With the RPA on the bulk modulus (on r²SCAN's orbitals), we obtain for CdSnP2 chalcopyrite a B0 (RPA) of 66.5 GPa. With the RPA on the bulk modulus (on r²SCAN's orbitals), we obtain for Pd4B (C2/c) a B0 (RPA) of 183 GPa. With the RPA on the bulk modulus (on r²SCAN's orbitals), we obtain for La2Ni4AlSi3 (P4mm) a B0 (RPA) of 116 GPa. Calculations on ZrGeSb (P4/nmm) with the RPA on the bulk modulus (on r²SCAN's orbitals) yield a B0 (RPA) of 112 GPa. Calculations on KSnCl3 (Pm-3m) with the RPA on the bulk modulus (on r²SCAN's orbitals) yield a B0 (RPA) of 27.4 GPa. Calculations on Sc6SbSe5 (C2/m) with the RPA on the bulk modulus (on r²SCAN's orbitals) yield a B0 (RPA) of 83.7 GPa. With the RPA on the bulk modulus (on r²SCAN's orbitals), we obtain for Hf2CS MAX phase (P63/mmc) a B0 (RPA) of 188 GPa. Calculations on NaPb2S3 (Immm) with the RPA on the bulk modulus (on PBEsol's orbitals) yield a B0 (RPA) of 49.8 GPa. With the RPA on the bulk modulus (on r²SCAN's orbitals), we obtain for CaLaAlO4 (I4mm) a B0 (RPA) of 182 GPa. With the RPA on the bulk modulus (on r²SCAN's orbitals), we obtain for BaPtSi (P2_13) a B0 (RPA) of 83.1 GPa. Calculations on chalcopyrite LiInSe2 with the RPA on the bulk modulus (on r²SCAN's orbitals) yield a B0 (RPA) of 36 GPa. With the RPA on the bulk modulus (on r²SCAN's orbitals), we obtain for Zr3TaC4 (Pm-3m) a B0 (RPA) of 256 GPa. With the RPA on the bulk modulus (on r²SCAN's orbitals), we obtain for Sr2GeS4 (P21/m) a B0 (RPA) of 39.7 GPa. With the RPA on the bulk modulus (on r²SCAN's orbitals), we obtain for MgCdSi2P4 (I-4) a B0 (RPA) of 84 GPa. With the RPA on the bulk modulus (on r²SCAN's orbitals), we obtain for antiperovskite Sc3InN a B0 (RPA) of 113.1 GPa. Calculations on HfTa2B6 (P6/mmm) with the RPA on the bulk modulus (on r²SCAN's orbitals) yield a B0 (RPA) of 298 GPa.